First-principles data

| Compound | Symmetry | Case | Functional | Remark | ΔE_f [eV] |
|---|---|---|---|---|---|
| Ta4NbW11 | P-4m2 | neutral W vacancy (site 3 of 7), 32-atom cell, from the pure elements | SevenNet-l3i5 (machine-learned potential) | - | 3.84 |
| WNbTa2C2 | #156 | neutral Nb-on-W antisite, 24-atom supercell, elemental reference states | DFT (r2SCAN) | - | -0.88 |
| In3GaS3Se3 | R3 | neutral Ga vacancy, 40-atom cell, from the pure elements | r²SCAN+D4 | - | 4.12 |
| AlNb4C2As | #187 | neutral Al-on-As antisite, 32-atom supercell, elemental reference states | DFT (r2SCAN) | - | 1.21 |
| Zr4Ru | I4/m | neutral Zr vacancy, 25-atom cell, Ru-rich | r²SCAN+rVV10 | doubtful: it includes the strain energy of another functional's geometry | 2.39 |
| InPtMg2Sr | #107 | neutral Mg-on-Pt antisite, 25-atom supercell, elemental reference states | WC | doubtful: it includes the strain energy of another functional's geometry | 2.11 |
| VCuZn6 | P4/mmm | neutral Zn-on-V antisite, 32-atom cell, from the pure elements | BEEF-vdW | doubtful: it includes the strain energy of another functional's geometry | 0.48 |
| Zn4ZrHf | #216 | neutral Zr vacancy defect, 24-atom supercell, elemental reference states | hybrid DFT (HSE06) | doubtful: it includes the strain energy of another functional's geometry | 1.49 |
| LaRbSiC4N8 | #82 | neutral Si-on-C antisite, 30-atom supercell, elemental reference states | hybrid DFT (HSE06) | doubtful: it includes the strain energy of another functional's geometry | 0.96 |
| TaSi2C3 | #8 | neutral interstitial Si, 36-atom supercell, elemental reference states | hybrid DFT (HSE06) | doubtful: it includes the strain energy of another functional's geometry | 2.03 |
| Ga5N2PAs2 | #8 | neutral Ga vacancy defect (next to 1 N), 30-atom supercell, elemental reference states | hybrid DFT (HSE06) | doubtful: it includes the strain energy of another functional's geometry | 2.63 |
| InFe4Ta | #216 | neutral In-on-Ta antisite, 24-atom supercell, elemental reference states | MS-B86bl | - | 1.02 |
| RhPO5 | #15 | neutral Rh vacancy defect, 28-atom supercell, elemental reference states | hybrid DFT (HSE06) | doubtful: it includes the strain energy of another functional's geometry | 7.94 |
| RhIrFeSc | #216 | neutral Ir vacancy defect, 32-atom supercell, elemental reference states | SevenNet-0 (machine-learned potential) | - | 1.02 |
| L12 Al3Zr | - | neutral Zr-on-Al antisite, 32-atom cell, Al-rich growth conditions | DFT (PBEsol) | - | 2.41 |
| ZrY5Sb6 | #12 | neutral Zr-on-Y antisite (site 2 of 3), 36-atom supercell, elemental reference states | DFT (PBEsol) | - | 1.34 |
| Pt2Rh4Sc2B | #139 | neutral Pt vacancy defect, 36-atom supercell, elemental reference states | r²SCAN+SOC | doubtful: it includes the strain energy of another functional's geometry | 2.64 |
| GaAu2LaSi | #129 | neutral Si vacancy defect, 40-atom supercell, elemental reference states | DFT (PBEsol) | - | 2.04 |
| SiSn | Fmmm | neutral Sn vacancy, 32-atom cell, Sn-rich | DFT (PBEsol) | - | 1.37 |
| Ti2C | #164 | neutral interstitial C, 27-atom cell, Ti-rich growth conditions | r²SCAN+rVV10 | - | 0.24 |
| Rh5W3 | #38 | neutral W vacancy defect (site 2 of 3), 32-atom cell, W-rich growth conditions | hybrid DFT (HSE06) | doubtful: it includes the strain energy of another functional's geometry | 2.12 |
| In6NPAs4 | #5 | neutral P-on-As antisite (site 2 of 4), 36-atom supercell, elemental reference states | PET-OMAD-S (machine-learned potential) | - | 0.00 |
| AuSrAs | #194 | neutral Sr vacancy defect, 24-atom supercell, elemental reference states | DFT (PBEsol) | doubtful | 3.88 |
| Rh2Sr2GeSi | #99 | neutral interstitial Si, 24-atom supercell, elemental reference states | SevenNet-l3i5 (machine-learned potential) | doubtful: it relaxed to a cell whose proportions differ from the given one's by over 8% | 0.91 |
| Hf3ZrC2Sn2 | #156 | neutral Zr-on-Hf antisite (site 2 of 3), 32-atom supercell, elemental reference states | optPBE-vdW | doubtful: it includes the strain energy of another functional's geometry | -0.09 |
| Au3Nb13 | #38 | neutral Au-on-Nb antisite (site 2 of 7), 32-atom cell, Nb-rich growth conditions | MACE-MPA-0 (machine-learned potential) | - | 0.14 |
| Co2NiTe4 | #141 | neutral Co vacancy defect, 28-atom supercell, elemental reference states | DFT (PBEsol) | - | 1.42 |
| ZnNi3Ca2Si4 | #115 | neutral Si vacancy defect (site 3 of 3), 30-atom supercell, elemental reference states | DFT (PBEsol) | - | 2.07 |
| CuO | #87 | neutral H interstitial, 32-atom cell, O-rich growth conditions | r²SCAN-L | doubtful: it includes the strain energy of another functional's geometry | -0.01 |
| NbTaSi3C5 | #156 | neutral Li interstitial, 40-atom supercell, elemental reference states | hybrid DFT (HSE06) | doubtful: it includes the strain energy of another functional's geometry | 0.58 |
| Mn2La2BaO7 | #139 | neutral Ba-on-La antisite, 24-atom supercell, elemental reference states | hybrid DFT (HSE06) | doubtful: it includes the strain energy of another functional's geometry | 2.49 |
| Nb10Si6C | P-31m | neutral Si-on-Nb antisite (site 1 of 3), 34-atom cell, from the pure elements | r²SCAN+D3(BJ) | - | 1.74 |